substitutional F at the O site in low-density amorphous InGaZnO4 (ρ = 5.53 g/cm³), fourfold O site in the pristine host, with Ga at 1.87 Å and In at 2.11, 2.24 and 2.42 Å by DD-PBE0 (remark: a learned potential made the glass; not checked against measurements; one site in one model; includes a lasting rearrangement of the glass) → (1+/1-) CTL below the CBM -0.49 eV
Sb_N defect in a freestanding h-BN monolayer by dielectric-dependent range-separated hybrid r²SCAN (remark: the conduction band edge is a weakly bound state; such values missed their lab check) → donor ionization energy (1+/0) 6.53 eV, (0/1-) CTL below the CBM 0.94 eV
Cl_O in amorphous In-Ga oxide (In:Ga = 2:1), on a fourfold-coordinated O site with Ga (1.87, 1.89 Å) and In (2.41, 2.47 Å) neighbors in the defect-free host by hybrid DFT (HSE06) (remark: a learned potential made the glass; not checked against measurements; one site in one model) → (1+/1-) CTL below the CBM -0.70 eV
N_O in amorphous In-Ga oxide (In:Ga = 1:2), on O site, pre-defect bond distances to Ga/In/In = 1.78/2.05/2.12 Å by HSE06 (relaxed in HSE06) (remark: a learned potential made the glass; not checked against measurements, and a related check on crystals missed; the RPA puts such levels lower in energy; one site in one model; includes a lasting rearrangement of the glass) → (1+/1-) CTL below the CBM 1.24 eV
an O vacancy in amorphous Ga-Zn oxide (Ga:Zn = 1:1), 162-atom sample no. 4 by hybrid DFT (HSE06) (remark: a learned potential made the glass; not checked against measurements; the RPA puts such levels lower in energy; corrected for the glass's own relaxation) → (+2/0) charge transition level below the conduction band minimum, between the most stable site of each charge state 0.12 eV
F_O in amorphous In-Ga oxide (In:Ga = 3:1), site: O, original bonds: O–Ga 1.93 Å, O–Ga 1.93 Å, O–In 2.13 Å by DD-PBE0 (remark: a learned potential made the glass; not checked against measurements; one site in one model) → (1+/1-) CTL below the CBM -1.62 eV
interstitial oxygen in amorphous indium gallium zinc oxide (In:Ga:Zn = 1:4:1), site whose relaxed geometry at charge 0 is a peroxide anion, cation neighbors In at 2.19 and 2.19 Å for one O, Ga at 1.87 Å and In at 2.27 Å for its partner by HSE06 (relaxed in HSE06) (remark: a learned potential made the glass; not checked against measurements, and a related check on crystals missed; one site in one model; includes a lasting rearrangement of the glass; a lower form of another sort isn't counted) → (0/1-) CTL below the CBM 1.05 eV, (1-/2-) CTL below the CBM 1.80 eV, acceptor ionization energy (0/1-) 1.85 eV, (1-/2-) CTL above the VBM 1.11 eV
interstitial molecular O2 in amorphous gallium zinc oxide (Ga:Zn = 1:5), site next to a void, relaxing at q = 0 to triplet O2 with one O–Zn bond of 2.47 Å and no metal bond on the other O by HSE06 (relaxed in HSE06) (remark: a learned potential made the glass; not checked against measurements, and a related check on crystals missed; one site in one model; includes a lasting rearrangement of the glass) → (0/2-) CTL below the CBM 1.02 eV, (1-/2-) CTL below the CBM 1.11 eV
nitrogen substituting for oxygen in amorphous indium gallium zinc oxide (In:Ga:Zn = 5:1:3), on the O site with neighbors In (2.07 Å), Zn (2.15 Å), In (2.23 Å) and In (2.34 Å) in the pristine host by hybrid DFT (HSE06) (remark: a learned potential made the glass; not checked against measurements, and a related check on crystals missed; a single hole may be bound too weakly; one site in one model; may include the glass's own relaxation) → donor ionization energy (1+/0) 0.70 eV, (0/1-) CTL below the CBM 0.13 eV, (1+/0) CTL above the VBM 1.53 eV, acceptor ionization energy (0/1-) 2.10 eV
an interstitial O2 molecule in amorphous In2O3, mean over sites beside voids by HSE06 (relaxed in HSE06) (remark: a learned potential made the glass; not checked against measurements, and a related check on crystals missed) → (0/2-) CTL below the CBM 0.29 eV, (0/1-) CTL below the CBM 0.39 eV, (1-/2-) CTL below the CBM 0.18 eV
F on O's site in amorphous In-Ga-Zn oxide (In:Ga:Zn = 1:1:2), at an O site originally bonded to Zn at 1.92 Å, Zn at 1.95 Å, In at 2.11 Å by DD-PBE0 (remark: a learned potential made the glass; not checked against measurements; one site in one model; includes a lasting rearrangement of the glass) → (1+/1-) CTL below the CBM 0.09 eV
N on O's site in amorphous In-Ga-Zn oxide (In:Ga:Zn = 1:2:1), at an O site originally bonded to Ga at 1.82 Å, Ga at 1.90 Å, In at 2.20 Å by hybrid DFT (HSE06) (remark: a learned potential made the glass; not checked against measurements, and a related check on crystals missed; the RPA puts such levels lower in energy; one site in one model) → (1+/1-) CTL below the CBM 1.02 eV
Cl_O in amorphous In-Zn oxide (In:Zn = 1:5), in place of an O atom that was bonded to four Zn atoms at 1.94, 1.94, 2.03 and 2.14 Å by DD-PBE0 (remark: a learned potential made the glass; not checked against measurements; one site in one model; includes a lasting rearrangement of the glass) → (1+/1-) CTL below the CBM -0.96 eV
nitrogen substituting for oxygen in amorphous indium gallium zinc oxide (In:Ga:Zn = 3:1:2), site: O, original bonds: O–Zn 1.93 Å, O–Zn 1.94 Å, O–In 2.05 Å by HSE06 (relaxed in HSE06) (remark: a learned potential made the glass; not checked against measurements, and a related check on crystals missed; one site in one model) → donor ionization energy (1+/0) 0.86 eV, (0/1-) CTL below the CBM 0.35 eV, (1+/1-) CTL above the VBM 1.65 eV, (1+/0) CTL above the VBM 1.40 eV, acceptor ionization energy (0/1-) 1.90 eV
interstitial oxygen in amorphous indium gallium zinc oxide (In:Ga:Zn = 2:1:1), site where the 0 charge state forms a peroxide anion, one O coordinated to three In at 2.25, 2.27 and 2.28 Å, the other to two In at 2.15 and 2.59 Å by DFT (r2SCAN) (remark: a learned potential made the glass; not checked against measurements, and a related check on crystals missed; the RPA puts such levels lower in energy; one site in one model) → (0/2-) CTL below the CBM 1.06 eV
fluorine substituting for oxygen in amorphous indium gallium zinc oxide (In:Ga:Zn = 3:2:1), O site, original bond lengths Ga–O 1.89 Å, Zn–O 1.94 Å, In–O 2.18 and 2.49 Å by DD-PBE0 (remark: a learned potential made the glass; not checked against measurements; one site in one model) → (1+/1-) CTL below the CBM -0.97 eV